First-principles data

At the r²SCAN+rVV10 level, a free-standing (100) film of 8 cation layers cut from tetragonal (P42/nmc) HfO2 (indexed on a 3.6 × 3.6 × 5.2 Å cell, with 2 × (O replaced by 2 F) on each face per 37 Å² cell) (remark: not checked against measurements; it may have no barrier to the lower form; only metastable) shows a cation interlayer relaxation Δd_1,2 vs. bulk (counted from the surface inward, top and bottom averaged) of -5.0 %, a cation interlayer relaxation Δd_2,3 vs. bulk (counted from the surface inward, top and bottom averaged) of 1.6 %, a cation interlayer relaxation Δd_3,4 vs. bulk (counted from the surface inward, top and bottom averaged) of -1.2 % and a cation interlayer relaxation Δd_4,5 vs. bulk (counted from the surface inward, top and bottom averaged) of 1.3 %. According to r²SCAN+rVV10, a free-standing (100) film of 6 cation layers cut from monoclinic (P21/c) Hf0.5Zr0.5O2 (Hf and Zr in alternate planes, at +1.5% biaxial strain, bare) (remark: this method missed its lab check) has a cation interlayer relaxation Δd_1,2 vs. bulk (counted from the surface inward, top and bottom averaged) of -2.4 %, a cation interlayer relaxation Δd_2,3 vs. bulk (counted from the surface inward, top and bottom averaged) of 0.1 % and a cation interlayer relaxation Δd_3,4 vs. bulk (counted from the surface inward, top and bottom averaged) of -0.4 %. At the r²SCAN+rVV10 level, a free-standing (110) slab of tetragonal (P42/nmc) ZrO2 with 6 cation layers (reference cell for hkl: 3.6 × 3.6 × 5.2 Å, adsorbate loading per face: 2 H2O per 26 Å²) (remark: not checked against measurements) shows a cation interlayer relaxation Δd_1,2 vs. bulk (counted from the surface inward, top and bottom averaged) of 0.0 %, a cation interlayer relaxation Δd_2,3 vs. bulk (counted from the surface inward, top and bottom averaged) of -0.2 % and a cation interlayer relaxation Δd_3,4 vs. bulk (counted from the surface inward, top and bottom averaged) of 0.1 %.